DFT results

- monoclinic FeAsO4 (P21/c): r2SCAN+U shifted to the HSE06 gap n (λ = 589 nm, E at 17° to a) 1.94, refractive index at 589 nm at 41° to the c axis 1.95, refractive index n_b at 589 nm 1.97
- Ce2PbK3S6 (C2/m): r2SCAN+rVV10 first-neighbor distance r(Ce–S) 2.80 Å, first-neighbor distance r(Pb–S) 2.97 Å, first-neighbor distance r(K–S) 3.11 Å
- La2CeAu2Zn2Si4 (Immm): DFT (r2SCAN) calculated band gap with SOC 0.00 eV
- NpCaKCl6 (P-31c): r2SCAN+U magnetic moment per atom 0.44 μB per atom
- Nb2YbBa3O9 (P-3m1): DFT (r2SCAN) DOS at the Fermi level 0.41 per eV per atom
- NpTh2Ba3N6 (C2/m): DFT (r2SCAN) magnetic moment per atom 0.00 μB per atom
- FeLuB4 (Pbam): DFT (r2SCAN) volume 9.1 Å^3/atom
- PuPb2KBr8 (P2/m): r2SCAN+U magnetization 0.13 T